According to rVV10, BN (P63/mmc) (+1% biaxial strain in the (0001) plane) has an energy relative to the unstrained cell of 5.839 meV/atom and a mean in-plane stress, positive in tension of 9.966 GPa.
According to PET-OMat-S (machine-learned potential), cubic Si7C (P-43m) ((111) biaxial strain, ε = -0.8%) has an energy relative to the unstrained cell of 1.678 meV/atom and a mean in-plane stress, positive in tension of -1.921 GPa.
According to PET-OMat-S (machine-learned potential), cubic Cs4SnS4 (P-43m) ((001) biaxial strain, ε = +2.4%) has an energy relative to the unstrained cell of 2.317 meV/atom and a mean in-plane stress, positive in tension of 0.347 GPa.
At the MACE-MPA-0 (machine-learned potential) level, trigonal TaW2MoN4 (P-3m1) ((0001) biaxial strain, ε = -2.4%) shows an energy relative to the unstrained cell of 34.83 meV/atom and a mean in-plane stress, positive in tension of -24.30 GPa.
According to SevenNet-0 (machine-learned potential), monoclinic Sr2ZrRuO6 (C2/m) (under uniaxial strain of -0.8% in the [001] direction) has an energy relative to the unstrained cell of 0.472 meV/atom and a uniaxial stress, positive in tension of -1.376 GPa.
At the MS2 level, wurtzite CuI (P63mc) (+3% uniaxial strain along [0001], other dimensions held) shows an energy relative to the unstrained cell of 5.748 meV/atom and a uniaxial stress, positive in tension of 2.285 GPa.
At the PBEsol level, anatase (titanium dioxide) ((110) biaxial strain, ε = -3%) shows an energy relative to the unstrained cell of 14.60 meV/atom and a mean in-plane stress, positive in tension of -6.736 GPa.
At the r2SCAN level, trigonal TaNbC (P-3m1) ((11-20) biaxial strain, ε = -0.75%) shows an energy relative to the unstrained cell of 2.337 meV/atom and a mean in-plane stress, positive in tension of -3.587 GPa.
According to GFN1-xTB (tight binding), rhombohedral Ge7Si3 (R3m) ((0001) biaxial strain, ε = -3%) has an energy relative to the unstrained cell of 21.17 meV/atom and a mean in-plane stress, positive in tension of -4.935 GPa.
At the LDA level, monoclinic ZrSnSe4 (P2/m) (biaxially strained by +3% in the (100) plane, cell otherwise fixed) shows an energy relative to the unstrained cell of 16.64 meV/atom and a mean in-plane stress, positive in tension of 3.437 GPa.
According to CHGNet 0.3.0 (machine-learned potential), tetragonal chromium nitride (CrN) (I4/mmm) ((001) biaxial strain, ε = -4.5%) has an energy relative to the unstrained cell of 25.60 meV/atom and a mean in-plane stress, positive in tension of -11.34 GPa.
At the r2SCAN level, hexagonal B3V3N8 (P-6) (under uniaxial strain of -3% in the [1-100] direction) shows an energy relative to the unstrained cell of 6.629 meV/atom and a uniaxial stress, positive in tension of -6.970 GPa.
At the r2SCAN level, monoclinic Ti3N2O3 (Cm) ((010) biaxial strain, ε = -1%) shows an energy relative to the unstrained cell of 2.508 meV/atom and a mean in-plane stress, positive in tension of -3.280 GPa.
According to PBE, rhombohedral RbYS2 (R-3m) ((11-20) biaxial strain, ε = -1%) has an energy relative to the unstrained cell of 1.708 meV/atom and a mean in-plane stress, positive in tension of -0.945 GPa.
According to SevenNet-l3i5 (machine-learned potential), AlB2-type niobium diboride (P6/mmm) (under uniaxial strain of -2% in the [0001] direction) has an energy relative to the unstrained cell of 3.757 meV/atom and a uniaxial stress, positive in tension of -6.539 GPa.
According to PBEsol, Ti4AlN3 MAX phase ((0001) biaxial strain, ε = -1%) has an energy relative to the unstrained cell of 3.110 meV/atom and a mean in-plane stress, positive in tension of -4.727 GPa.